Relaxed structures from a DFT study of Ge on C's site at the perfect 60° dislocation in C (Fd-3m)

They can include metastable forms and reference structures, such as a clean host or a free molecule. Learned potentials proposed many of the starting structures, and made any amorphous part.

The defect in the dipole's cell (C575Ge, charge -1, net moment 1 μB), relaxed in r2SCAN:
576
Lattice="12.0139 -12.4428 -0.6618 14.2418 12.4428 0.4701 0 0 10.0687" pbc="T T T"
C 15.648 -0.22 -0.07
C 16.997 0.365 -0.073
C 12.989 -10.641 0.027
C 14.513 -10.136 0.044
C 10.168 -2.404 0.027
C 14.465 -2.337 0.017
C 11.54 -1.85 -0.013
C 15.879 -1.787 0.018
C 10.157 -10.1 0.064
C 10.253 -8.561 0.101
C 14.615 -8.584 0.075
C 11.71 -8.05 0.082
C 16.131 -8.089 0.106
C 11.741 -6.508 0.09
C 16.145 -6.506 0.109
C 8.883 -6.013 0.149
C 13.19 -5.986 0.079
C 17.636 -5.975 0.148
C 8.868 -4.512 0.131
C 13.152 -4.432 0.06
C 17.601 -4.365 0.127
C 10.262 -3.952 0.079
C 14.589 -3.9 0.057
C 7.421 -2.125 0.141
C 7.451 -6.497 0.223
C 19.103 -3.785 0.171
C 18.99 -2.157 0.17
C 7.205 -0.685 0.197
C 6.019 -4.05 0.328
C 20.885 -1.647 0.329
C 4.588 -4.478 0.396
C 6.043 -2.593 0.36
C 25.524 -0.258 0.439
C 21.204 -0.118 0.385
C 22.714 0.317 0.446
C 3.341 -1.87 0.524
C 3.58 -0.317 0.633
C 0.777 0.255 0.641
C 22.941 1.863 0.55
C 5.087 0.115 0.696
C 20.22 2.574 0.71
C 20.242 4.031 0.742
C 21.675 4.461 0.674
C 5.444 1.658 0.755
C 18.809 6.478 0.846
C 19.055 0.661 0.869
C 7.199 2.148 0.904
C 18.838 2.103 0.923
C 7.138 3.773 0.883
C 8.643 4.352 0.933
C 17.387 4.494 0.935
C 8.617 5.957 0.916
C 17.377 5.996 0.919
C 10.328 1.782 1.043
C 11.754 2.336 1.045
C 16.07 2.403 1.038
C 11.651 3.894 1.003
C 15.985 3.944 0.987
C 13.093 4.425 1.002
C 13.066 5.978 0.988
C 10.112 6.498 0.957
C 14.519 6.498 0.978
C 14.561 8.041 0.989
C 10.136 8.084 0.966
C 16.02 8.55 0.971
C 11.663 8.578 1
C 11.794 10.133 1.042
C 16.129 10.093 1.011
C 9.228 -0.341 1.144
C 10.578 0.224 1.129
C 14.691 1.847 1.073
C 13.312 10.636 1.054
C 13.688 -1.824 1.246
C 13.498 -0.26 1.176
C 17.849 -0.111 1.21
C 14.89 0.288 1.161
C 10.823 -10.626 1.299
C 12.309 -10.116 1.297
C 12.413 -8.569 1.329
C 13.898 -8.058 1.333
C 13.924 -6.502 1.34
C 10.99 -4.456 1.337
C 15.355 -4.41 1.332
C 12.403 -3.919 1.31
C 12.292 -2.362 1.263
C 16.702 -2.283 1.311
C 9.44 -1.922 1.283
C 9.56 -8.038 1.38
C 9.59 -6.518 1.392
C 18.388 -6.503 1.434
C 11.02 -5.995 1.356
C 15.397 -5.983 1.352
C 8.164 -4.055 1.418
C 16.82 -3.857 1.353
C 8.127 -2.588 1.359
C 18.196 -1.674 1.354
C 6.731 -6.009 1.524
C 6.737 -4.534 1.535
C 19.868 -4.311 1.468
C 21.413 -3.813 1.552
C 21.508 -2.241 1.6
C 23.12 -1.77 1.642
C 20.514 0.519 1.598
C 3.897 -3.947 1.693
C 3.968 -2.43 1.742
C 5.368 -2.017 1.703
C 23.35 -0.227 1.692
C 24.864 0.27 1.71
C 22.284 2.41 1.844
C 7.131 -0.626 1.898
C 5.666 -0.501 1.935
C 1.436 -0.275 1.89
C 2.953 0.224 1.913
C 20.855 1.992 1.878
C 22.361 3.928 1.893
C 3.182 1.767 1.962
C 4.773 2.237 2.009
C 4.85 3.813 2.039
C 6.38 4.31 2.107
C 19.526 4.503 2.057
C 19.528 5.983 2.067
C 7.863 6.499 2.143
C 8.034 1.681 2.226
C 18.163 2.481 2.239
C 9.418 3.851 2.22
C 18.111 3.997 2.18
C 10.886 4.405 2.244
C 15.255 4.449 2.243
C 10.854 5.979 2.23
C 15.234 5.985 2.228
C 12.334 6.495 2.244
C 16.667 6.507 2.193
C 16.703 8.023 2.206
C 8.337 0.149 2.302
C 12.528 1.82 2.328
C 16.821 1.899 2.304
C 9.515 2.283 2.259
C 13.933 2.359 2.313
C 13.836 3.913 2.268
C 12.372 8.051 2.256
C 13.863 8.562 2.26
C 13.987 10.111 2.295
C 15.47 10.619 2.294
C 11.335 -0.288 2.42
C 12.722 0.258 2.405
C 17.096 0.355 2.441
C 12.987 -10.641 2.543
C 10.169 -2.406 2.548
C 14.463 -2.336 2.519
C 11.539 -1.851 2.507
C 15.882 -1.788 2.519
C 15.692 -0.226 2.451
C 10.153 -10.101 2.576
C 14.51 -10.134 2.56
C 10.251 -8.561 2.616
C 14.614 -8.584 2.591
C 11.709 -8.051 2.598
C 16.13 -8.088 2.622
C 11.74 -6.508 2.606
C 16.143 -6.506 2.625
C 13.188 -5.987 2.595
C 13.149 -4.432 2.575
C 17.595 -4.364 2.64
C 10.262 -3.954 2.602
C 14.584 -3.9 2.57
C 7.385 -2.046 2.572
C 7.449 -6.504 2.743
C 8.883 -6.019 2.675
C 17.634 -5.973 2.663
C 8.869 -4.52 2.659
C 19.099 -3.775 2.684
C 19.001 -2.157 2.658
C 6.022 -4.031 2.84
C 4.591 -4.47 2.911
C 6.042 -2.556 2.862
C 20.819 -1.656 2.858
C 21.096 -0.126 2.884
C 22.685 0.318 2.947
C 3.349 -1.871 3.047
C 25.525 -0.258 2.952
C 22.931 1.861 3.06
C 3.606 -0.323 3.166
C 5.188 0.116 3.233
C 0.773 0.255 3.156
C 20.221 2.532 3.244
C 21.672 4.45 3.194
C 5.477 1.66 3.277
C 20.238 4.008 3.264
C 7.194 2.142 3.421
C 7.139 3.775 3.402
C 8.64 4.356 3.447
C 17.386 4.502 3.441
C 8.611 5.972 3.429
C 17.376 6.001 3.427
C 18.811 6.484 3.361
C 18.875 2.016 3.528
C 16.068 2.403 3.543
C 11.649 3.892 3.52
C 15.985 3.945 3.494
C 13.092 4.424 3.519
C 13.065 5.978 3.504
C 10.107 6.504 3.474
C 14.519 6.498 3.495
C 14.561 8.041 3.506
C 10.127 8.091 3.487
C 16.021 8.549 3.489
C 11.659 8.581 3.515
C 11.791 10.133 3.548
C 16.131 10.093 3.531
C 10.532 0.222 3.634
C 10.317 1.777 3.557
C 14.69 1.848 3.582
C 11.75 2.332 3.561
C 13.311 10.636 3.562
C 9.139 -0.362 3.653
C 13.498 -0.259 3.681
C 14.885 0.286 3.664
C 10.822 -10.625 3.813
C 12.308 -10.116 3.813
C 12.413 -8.57 3.846
C 15.347 -4.416 3.846
C 12.405 -3.92 3.827
C 12.293 -2.363 3.777
C 16.661 -2.292 3.791
C 9.421 -1.908 3.792
C 13.688 -1.823 3.756
C 18.119 -1.72 3.815
C 17.886 -0.163 3.776
C 13.896 -8.06 3.85
C 9.565 -8.037 3.898
C 9.594 -6.522 3.909
C 13.921 -6.505 3.856
C 18.385 -6.503 3.95
C 11.022 -5.996 3.874
C 15.392 -5.987 3.869
C 10.993 -4.457 3.855
C 8.145 -4.017 3.921
C 16.8 -3.867 3.861
C 8.091 -2.503 3.86
C 6.732 -6.004 4.036
C 6.734 -4.524 4.046
C 19.857 -4.297 3.987
C 21.412 -3.799 4.078
C 21.538 -2.22 4.132
C 23.132 -1.769 4.141
C 3.905 -3.944 4.211
C 5.412 -2.009 4.229
C 23.35 -0.223 4.197
C 24.864 0.272 4.218
C 20.617 0.476 4.183
C 19.133 0.577 4.213
C 3.988 -2.423 4.263
C 1.432 -0.274 4.4
C 2.943 0.224 4.421
C 20.9 1.994 4.404
C 22.307 2.416 4.366
C 22.37 3.931 4.412
C 5.763 -0.535 4.514
C 3.18 1.767 4.473
C 4.774 2.241 4.522
C 4.849 3.814 4.554
C 6.378 4.313 4.622
C 19.522 4.512 4.568
C 19.528 5.988 4.58
C 18.128 2.563 4.736
C 9.416 3.847 4.734
C 18.093 4.032 4.681
C 10.855 5.978 4.744
C 15.236 5.983 4.745
C 7.859 6.505 4.658
C 16.67 6.503 4.71
C 16.707 8.023 4.724
C 8.033 1.658 4.754
C 12.53 1.819 4.843
C 16.796 1.918 4.802
C 9.514 2.275 4.776
C 13.936 2.358 4.828
C 13.838 3.912 4.784
C 10.886 4.403 4.759
C 15.258 4.445 4.76
C 12.335 6.495 4.759
C 12.374 8.051 4.769
C 13.863 8.562 4.774
C 13.986 10.111 4.807
C 15.467 10.62 4.807
C 11.336 -0.289 4.93
C 15.637 -0.22 4.95
C 8.39 0.106 4.89
C 12.725 0.259 4.912
C 16.989 0.361 4.925
C 14.454 -2.337 5.035
C 11.541 -1.85 5.02
C 15.857 -1.787 5.026
C 12.989 -10.642 5.06
C 10.162 -10.093 5.097
C 14.512 -10.137 5.077
C 10.257 -8.558 5.134
C 14.613 -8.586 5.108
C 16.127 -8.092 5.139
C 11.711 -8.048 5.116
C 11.741 -6.507 5.124
C 16.139 -6.513 5.142
C 13.189 -5.987 5.113
C 13.15 -4.433 5.094
C 10.262 -3.952 5.114
C 14.583 -3.901 5.088
C 10.169 -2.404 5.061
C 18.772 -2.207 5.068
C 8.883 -6.013 5.183
C 17.622 -5.983 5.18
C 8.869 -4.512 5.166
C 17.581 -4.382 5.154
C 19.045 -3.773 5.183
C 7.422 -2.125 5.176
C 7.205 -0.685 5.231
C 7.451 -6.498 5.257
C 4.588 -4.479 5.43
C 6.019 -4.05 5.362
C 6.043 -2.593 5.394
C 21.048 -1.6 5.421
C 21.251 -0.113 5.428
C 25.526 -0.258 5.468
C 22.736 0.339 5.481
C 3.34 -1.87 5.558
C 22.954 1.87 5.584
C 3.579 -0.317 5.667
C 5.086 0.115 5.73
C 0.777 0.255 5.673
C 20.22 2.568 5.744
C 21.675 4.459 5.708
C 5.443 1.658 5.788
C 20.241 4.027 5.775
C 19.041 0.648 5.876
C 7.198 2.148 5.937
C 7.138 3.774 5.914
C 8.617 5.958 5.937
C 18.809 6.477 5.88
C 18.837 2.093 5.955
C 11.651 3.894 6.036
C 15.987 3.94 6.018
C 8.643 4.352 5.958
C 13.094 4.425 6.035
C 17.387 4.491 5.968
C 13.066 5.978 6.02
C 17.377 5.994 5.953
C 10.113 6.5 5.987
C 14.519 6.498 6.011
C 14.561 8.041 6.021
C 10.139 8.087 5.998
C 16.019 8.55 6.004
C 11.669 8.58 6.028
C 16.127 10.093 6.043
C 10.328 1.781 6.076
C 14.691 1.846 6.105
C 11.755 2.336 6.078
C 16.071 2.397 6.066
C 11.809 10.134 6.061
C 13.316 10.635 6.077
C 18.016 -1.609 6.19
C 9.229 -0.341 6.178
C 13.497 -0.259 6.209
C 17.795 -0.092 6.18
C 10.579 0.223 6.163
C 14.886 0.289 6.19
C 10.83 -10.623 6.333
C 12.311 -10.115 6.332
C 12.405 -3.919 6.346
C 12.295 -2.362 6.298
C 16.646 -2.267 6.322
C 9.441 -1.922 6.318
C 13.693 -1.822 6.279
C 12.415 -8.568 6.364
C 13.898 -8.059 6.368
C 9.563 -8.036 6.415
C 9.592 -6.517 6.426
C 13.923 -6.503 6.374
C 11.022 -5.994 6.391
C 15.394 -5.986 6.387
C 10.992 -4.455 6.373
C 15.354 -4.411 6.369
C 16.813 -3.859 6.383
C 8.127 -2.587 6.394
C 18.386 -6.511 6.463
C 19.877 -4.353 6.485
C 8.164 -4.055 6.452
C 6.731 -6.01 6.558
C 6.737 -4.534 6.569
C 21.449 -3.809 6.585
C 21.66 -2.21 6.63
C 20.541 0.515 6.636
C 3.897 -3.947 6.727
C 5.368 -2.016 6.737
C 23.18 -1.775 6.679
C 23.38 -0.216 6.724
C 24.875 0.273 6.744
C 3.967 -2.43 6.775
C 7.131 -0.626 6.932
C 1.435 -0.275 6.923
C 2.952 0.224 6.947
C 20.857 1.992 6.912
C 22.29 2.413 6.878
C 22.363 3.93 6.928
C 5.665 -0.5 6.97
C 3.181 1.766 6.996
C 4.772 2.236 7.043
C 4.848 3.81 7.072
C 6.379 4.308 7.139
C 19.526 4.502 7.09
C 19.528 5.982 7.1
C 18.112 3.993 7.213
C 7.874 6.483 7.156
C 16.667 6.506 7.227
C 16.703 8.023 7.24
C 8.337 0.149 7.336
C 8.034 1.681 7.259
C 16.819 1.897 7.338
C 9.515 2.284 7.292
C 13.935 2.359 7.347
C 18.163 2.476 7.271
C 9.419 3.851 7.251
C 13.837 3.912 7.302
C 10.888 4.404 7.276
C 15.256 4.446 7.277
C 10.857 5.976 7.261
C 15.235 5.984 7.261
C 12.337 6.495 7.277
C 12.378 8.051 7.287
C 13.865 8.561 7.293
C 13.988 10.11 7.328
C 15.47 10.619 7.327
C 12.724 0.258 7.44
C 12.53 1.82 7.363
C 11.543 -1.851 7.543
C 11.337 -0.288 7.456
C 15.686 -0.222 7.487
C 17.079 0.358 7.462
C 12.988 -10.641 7.579
C 10.16 -10.094 7.611
C 14.51 -10.135 7.595
C 14.613 -8.586 7.626
C 11.712 -8.048 7.633
C 11.742 -6.506 7.642
C 13.19 -5.985 7.63
C 13.153 -4.431 7.612
C 10.263 -3.954 7.636
C 14.59 -3.897 7.609
C 10.172 -2.406 7.584
C 14.469 -2.333 7.567
C 7.384 -2.046 7.606
Ge 19.185 -2.049 7.596
C 15.885 -1.777 7.563
C 10.255 -8.558 7.651
C 16.127 -8.092 7.657
C 16.142 -6.514 7.66
C 8.884 -6.018 7.709
C 17.626 -5.989 7.697
C 8.87 -4.52 7.694
C 17.604 -4.393 7.678
C 19.129 -3.939 7.723
C 7.449 -6.503 7.777
C 4.59 -4.47 7.945
C 6.022 -4.03 7.873
C 6.042 -2.556 7.896
C 21.032 -1.606 7.892
C 21.187 -0.091 7.924
C 25.531 -0.257 7.99
C 22.716 0.342 7.984
C 3.348 -1.871 8.082
C 22.945 1.872 8.095
C 3.605 -0.323 8.201
C 0.775 0.255 8.192
C 21.673 4.452 8.228
C 5.188 0.116 8.267
C 5.476 1.659 8.311
C 20.222 2.537 8.277
C 20.239 4.011 8.298
C 7.14 3.774 8.435
C 18.811 6.484 8.394
C 7.195 2.143 8.455
C 15.986 3.943 8.531
C 8.644 4.354 8.48
C 17.386 4.501 8.475
C 8.619 5.962 8.461
C 13.066 5.977 8.539
C 17.376 6.001 8.461
C 10.116 6.498 8.507
C 14.52 6.497 8.529
C 14.562 8.041 8.541
C 10.147 8.082 8.515
C 16.021 8.549 8.524
C 10.318 1.778 8.592
C 14.691 1.847 8.62
C 18.875 2.022 8.563
C 11.751 2.332 8.596
C 16.069 2.4 8.582
C 11.65 3.892 8.554
C 13.093 4.424 8.554
C 11.674 8.578 8.551
C 11.821 10.132 8.593
C 16.13 10.093 8.567
C 13.321 10.635 8.606
C 9.14 -0.362 8.687
C 13.502 -0.258 8.72
C 10.532 0.222 8.669
C 14.889 0.288 8.704
C 12.309 -10.115 8.849
C 12.297 -2.362 8.816
C 9.421 -1.907 8.826
C 13.695 -1.822 8.799
C 10.823 -10.624 8.85
C 12.414 -8.569 8.881
C 13.898 -8.059 8.885
C 9.566 -8.036 8.933
C 9.594 -6.521 8.944
C 13.924 -6.502 8.892
C 11.023 -5.995 8.908
C 15.397 -5.985 8.905
C 10.994 -4.456 8.89
C 15.359 -4.41 8.885
C 12.407 -3.919 8.863
C 16.826 -3.861 8.907
C 8.091 -2.503 8.894
C 16.689 -2.281 8.881
C 17.871 -0.135 8.862
C 18.389 -6.51 8.987
C 19.881 -4.356 9.026
C 8.145 -4.017 8.955
C 18.089 -1.632 9.017
C 6.732 -6.003 9.071
C 6.733 -4.524 9.081
C 21.434 -3.818 9.1
C 3.905 -3.944 9.246
C 21.587 -2.227 9.157
C 23.147 -1.771 9.2
C 23.358 -0.221 9.24
C 20.624 0.489 9.209
C 19.132 0.6 9.233
C 3.988 -2.423 9.298
C 5.412 -2.009 9.263
C 24.866 0.272 9.259
C 1.432 -0.274 9.437
C 20.9 2.002 9.438
C 22.308 2.419 9.4
C 22.37 3.933 9.447
C 5.762 -0.535 9.549
C 2.943 0.224 9.457
C 3.18 1.767 9.508
C 4.774 2.24 9.557
C 4.849 3.813 9.589
C 19.522 4.514 9.603
C 19.528 5.99 9.614
C 18.093 4.035 9.717
C 6.38 4.31 9.658
C 7.875 6.481 9.707
C 16.67 6.503 9.745
C 8.033 1.658 9.789
C 9.514 2.275 9.811
C 18.127 2.568 9.775
C 9.417 3.848 9.771
C 13.839 3.912 9.82
C 10.887 4.402 9.795
C 15.258 4.446 9.795
C 10.856 5.975 9.78
C 15.236 5.983 9.779
C 12.336 6.494 9.796
C 12.376 8.05 9.808
C 16.707 8.023 9.759
C 13.865 8.561 9.813
C 13.989 10.11 9.85
C 15.468 10.619 9.846
C 8.389 0.106 9.924
C 12.726 0.259 9.949
C 12.53 1.82 9.879
C 16.797 1.922 9.855
C 13.937 2.358 9.864
C 11.336 -0.288 9.965
